Simulation summary

crystal; symmetry; theory; real permittivity ε′ at 633 nm; imaginary part of the dielectric constant at a wavelength of 633 nm
Ni₄ZrGe₂; P4₂/mnm; DFT (r2SCAN); -5.3; 16
Zn₃AgSr₂; Fmmm; DFT (r2SCAN); -13; 8.1
Ga₉Zr₂Mg; P4/mmm; DFT (r2SCAN); -13; 31
Sn₆Rh₇Ca₄; Im3̄m; DFT (r2SCAN); -0.64; 20
Y2NiZn7; P-4m2; DFT (r2SCAN); -10; 10
Ni₂MgCa₃; C2/m; r2SCAN+rVV10; -5.5; 9.4
Cu₂Ni₂Mg₇; C2/m; DFT (r2SCAN); -17; 22
Ga₅Ag₂Mg₄; P2/m; DFT (r2SCAN); -29; 23
Sr4Ca3Sn3N2; Cmmm; DFT (r2SCAN); 10; 10
Hf2Pd; I4/mmm; DFT (r2SCAN); -4.1; 31
La3Mg2Ga; P-3m1; DFT (r2SCAN); -2.3; 23
Ga₂Pt₄MgLa; R3̄m; DFT (r2SCAN); -12; 18
RuSc₂La; P4/mmm; DFT (r2SCAN); -6.7; 21
MoW₃; P2/m; DFT (r2SCAN); 5.6; 28
PdNiY₂; Pmn2₁; DFT (r2SCAN); -3.0; 19
Sc4RhZn; F-43m; DFT (r2SCAN); 2.3; 26
AuAgY; Cmcm; DFT (r2SCAN); 0.95; 20
Au₅Ge; C2; DFT (r2SCAN); -14; 20
RhTbGe₂; Immm; DFT (r2SCAN); 4.9; 16
BaMg6Ag2; P4/mmm; DFT (r2SCAN); -17; 13
Ga₃Mg₉Ba; C2/m; DFT (r2SCAN); -21; 22
SrPt2; Fd-3m; DFT (r2SCAN); -9.4; 19
Ti4Mn3Ru; P4/mmm; DFT (r2SCAN); 6.1; 21
GaCoGe; Pnma; DFT (r2SCAN); 4.4; 17
Nb4CP2; P-62m; DFT (r2SCAN); 4.2; 25
Zn₄Au; I4/m; DFT (r2SCAN); -27; 20
Pt₄SrBa₂Sb₃; P4̄m2; r2SCAN+rVV10; 1.3; 13
Sb8S3; R-3m; r2SCAN+rVV10; 18; 32
TiRuP; P-62m; DFT (r2SCAN); 10; 27
Ga₃Sr₂Ge; Fmmm; DFT (r2SCAN); 13; 19
InYGe₂; P4/mmm; DFT (r2SCAN); -17; 17
GaTi₃C; P2/m; DFT (r2SCAN); 6.6; 22